Computed values

1. C on O's site with added H near the interface of amorphous SiO2 on amorphous InGaZnO4 (model 2), 1.7 Å into the amorphous SiO2 from interface 1: hybrid DFT (HSE06) (remark: one site in one model; the passivant doesn't stay bonded at the defect; its depth differs with its charge; this method missed its lab check) A_iso(C-13) at the site of maximum spin density, q = +2 85.7 MHz
2. SiMe3(NMe2) adsorbed on bare bixbyite Y2O3(111), molecularly adsorbed at 0.52 per nm²: ωB97M-V//r²SCAN+rVV10 (remark: not checked against measurements) energy of adsorption, negative when adsorption is favorable -1.44 eV
3. the reaction C2H5* + O* → CH3CH* + OH* on Ru(10-11): RPBE//rev-vdW-DF2 ΔE‡ from the separately adsorbed reactants 1.28 eV
4. amorphous InGaZnO4 of low density (5.24 g/cm³), O atom (neighbours In at 2.07 Å (which has 4 O), In at 2.16 Å (5 O), In at 2.18 Å (6 O); 3.63 Å from the defect) at an O vacancy holding two H (charge 0; as two H on metals; the missing O was bonded to 2 Ga and 2 Zn; nearest metals Ga at 1.8 Å, Zn at 2.1 Å, Ga at 2.7 Å, Zn at 2.7 Å and Zn at 3.6 Å): DFT (r2SCAN) (remark: not checked against measurements; a learned potential made the glass; includes a lasting rearrangement of the glass; with the core hole its sign may differ) initial-state ΔBE(O 1s) vs. the O mean in the defect-free film -0.46 eV, change in the atom's initial-state O 1s binding energy on introducing the defect -0.69 eV
5. SiHBrI2 → SiHBrI + I (gas phase): PBE0-D3(BJ)//ωB97X-D3(BJ) (remark: not checked against measurements) dissociation energy at 0 K 2.98 eV
6. gaseous CrF3, name: chromium trifluoride: PBE0-D3(BJ)//ωB97X-D3(BJ) (remark: not checked against measurements) ionization energy without geometry relaxation 11.69 eV, adiabatic ionization energy (AIE) 11.41 eV, electron affinity (vertical) 1.23 eV, adiabatic EA 2.26 eV, first VDE of the corresponding monoanion 3.42 eV
7. α-Al2O3, complex of a native O interstitial and a native O interstitial, charge -2, atom: O with 4 Al at 1.86 to 1.91 Å and 5 O at 2.22 to 2.39 Å, part of the defect: PBEsol ΔSCF on r²SCAN geometries (remark: such values missed their lab check) O 1s core-level shift relative to the perfect crystal -2.00 eV
8. the gas-phase dissociative ionization e⁻ + GaMeCl → GaCl + CH3⁺ + 2 e⁻: PBE0-D3(BJ)//ωB97X-D3(BJ) (remark: not checked against measurements) reaction threshold energy from thermochemistry at 0 K 10.89 eV
9. NiAl (Pm-3m), free-standing 3.04 nm thick (110) film, 15 atomic layers, with 8.6 F atoms/nm² adsorbed in an ordered layer on the top face: PBEsol on rescaled r²SCAN geometries (remark: this method missed its lab check on elements' work functions) WF (avg. of top and bottom faces) 5.02 eV
10. gas-phase reaction SnCl3(hmds) → SnCl3 + hmds, hmds: bis(trimethylsilyl)amido: a collision-limit estimate on ωB97M(2)//PBE0-D3(BJ) (remark: not checked against measurements) upper limit of log10 k∞ (k∞ in s⁻¹) at 200 °C -16.6, upper limit of log10 k∞ (k∞ in s⁻¹) at 300 °C -10.1, upper limit of log10 k∞ (k∞ in s⁻¹) at 400 °C -5.4
11. the gas-phase ion-pair formation e⁻ + Si(OH)4 → Si(OH)3⁺ + OH⁻ + e⁻: B2GP-PLYP-D3(BJ)//ωB97X-D3(BJ) (remark: not checked against measurements) reaction threshold energy from thermochemistry at 0 K 10.76 eV
12. monoclinic HfO2, Se dopant on an O site, Wyckoff 4e, first shell of 3 Hf + 1 O, mean neighbour distance 2.19 Å, at the chemical-potential limit most favourable to the defect (Se: 0 eV, O: -3.38 eV, zero = pure element): r²SCAN with HSE06 band edges (remark: an unsure finite-size correction; not checked against measurements) defect formation energy ΔHD,q (q = +6, EF = EV) -5.18 eV, defect formation energy ΔHD,q (q = +5, EF = EV) -4.29 eV, defect formation energy ΔHD,q (q = +4, EF = EV) -3.96 eV
13. vacant O site near the boundary between non-crystalline Al2O3 and non-crystalline InGaZn4O7, layer: amorphous InGaZn4O7, distance from interface 2: 6.7 Å, bonded atoms: 1 Ga + 1 In + 1 Zn: HISS (remark: one site in one model; not converged with the cell's size; a lower structure may be missing; the same calculation in HSE06 missed its lab check) effective U for charge state +1 -0.53 eV
14. the reaction CH3CCH2* + O* → CH3CCH* + OH* on W(110): rev-vdW-DF2 (remark: a lower path, on which other bonds change too, may exist) d(C–H) at the transition state for the bond being cleaved 1.47 angstrom, H–O distance in the transition state, forming bond 1.25 angstrom, abs(ν_imag) at the TS, rigid slab 1473 cm-1, net Bader charge of the adsorbate at the transition state -1.92 e, zero-point energy contribution to the forward activation barrier -0.11 eV
15. 4H-SiC, Nb dopant on a Si site, 2a site, 4-fold coordinated by C, average neighbour distance 1.88 Å, at the chemical potentials giving the lowest formation energy, μ_Nb = -1.28 eV and μ_Si = -0.59 eV referenced to the elements: r²SCAN with HSE06 band edges (remark: the defect may not keep this charge in a larger cell; not checked against measurements) defect formation energy ΔHD,q (q = -2, EF = EV) 10.70 eV
16. amorphous In-Ga-Zn-O (In:Ga:Zn = 1:2:1), O atom (bonded to 3 Ga; 3.87 Å from the defect) at an O vacancy holding two H (charge +2; as one H on metal and a hydroxyl; the missing O was bonded to 1 Ga and 3 Zn; nearest metals Zn at 1.8 Å, Zn at 1.9 Å, Zn at 2.1 Å, Ga at 2.4 Å and In at 3.4 Å): HSE06 on r²SCAN geometries (remark: such values missed their lab check; a learned potential made the glass) ¹⁷O quadrupolar coupling constant C_Q 6.44 MHz